Calculated properties

1. Ba6Pd2Ag (P-31m): DFT (PBEsol) Allen–Dynes logarithmic average frequency 5.8 meV, λ⟨ω²⟩ 10 meV²
2. LaHg2 (P6/mmm): DFT (PBEsol) Allen–Dynes logarithmic average frequency 6.8 meV, intrinsic London penetration depth 51 nm, intrinsic coherence length ξ0 214 nm, superconducting gap variation over the Fermi surface 53 %, λ⟨ω²⟩ 50 meV²
3. fcc La (Fm-3m): DFT (PBEsol) Allen–Dynes logarithmic average frequency 6.5 meV, intrinsic London penetration depth 62 nm, intrinsic coherence length ξ0 9 nm, superconducting gap variation over the Fermi surface 11 %, λ⟨ω²⟩ 122 meV²
4. MgNi6ZnN2 (Fm-3m): DFT (PBEsol) Allen–Dynes logarithmic average frequency 9.5 meV, intrinsic London penetration depth 92 nm, intrinsic coherence length ξ0 11 nm, superconducting gap variation over the Fermi surface 94 %, λ⟨ω²⟩ 432 meV²
5. Y6Ag2In (Immm): DFT (PBEsol) Allen–Dynes logarithmic average frequency 9.2 meV, intrinsic London penetration depth 134 nm, intrinsic coherence length ξ0 326 nm, λ⟨ω²⟩ 63 meV²
6. Ag3SiS4 (I-42m): DFT (PBEsol) Allen–Dynes logarithmic average frequency 8.9 meV, intrinsic London penetration depth 117 nm, intrinsic coherence length ξ0 41 nm, superconducting gap variation over the Fermi surface 24 %, λ⟨ω²⟩ 331 meV²
7. Mo2Si (I4/mcm): DFT (PBEsol) Allen–Dynes logarithmic average frequency 20.4 meV, intrinsic London penetration depth 52 nm, intrinsic coherence length ξ0 71 nm, superconducting gap variation over the Fermi surface 48 %, λ⟨ω²⟩ 361 meV²
8. cubic titanium(IV) carbide, spin-orbit: if heavy: r2SCAN meta-GGA Allen–Dynes logarithmic average frequency 49.7 meV, r2SCAN λ⟨ω²⟩ with spin-orbit correction where applied 688 meV²
9. LiNiBe4 (F-43m): DFT (PBEsol) Allen–Dynes logarithmic average frequency 41.0 meV, intrinsic London penetration depth 44 nm, intrinsic coherence length ξ0 170 nm, superconducting gap variation over the Fermi surface 24 %, λ⟨ω²⟩ 1307 meV²
10. NaAu4In2 (I4/mcm): DFT (PBEsol) Allen–Dynes logarithmic average frequency 6.7 meV, intrinsic London penetration depth 43 nm, intrinsic coherence length ξ0 5019 nm, λ⟨ω²⟩ 38 meV²
11. Rh3Cu (R-3m), spin-orbit: if heavy: r2SCAN meta-GGA Allen–Dynes logarithmic average frequency 20.1 meV, r2SCAN London penetration depth λL in the clean limit, including any SOC correction 32 nm, ξ0 (clean limit, r2SCAN + any SOC correction) 991 nm, r2SCAN λ⟨ω²⟩ with spin-orbit correction where applied 187 meV²
12. VMoB2 (Amm2), spin-orbit: if heavy: r2SCAN meta-GGA Allen–Dynes logarithmic average frequency 36.3 meV, r2SCAN London penetration depth λL in the clean limit, including any SOC correction 42 nm, ξ0 (clean limit, r2SCAN + any SOC correction) 388 nm, r2SCAN pairing gap variation over the Fermi surface, with spin-orbit correction if any 42 %, r2SCAN λ⟨ω²⟩ with spin-orbit correction where applied 875 meV²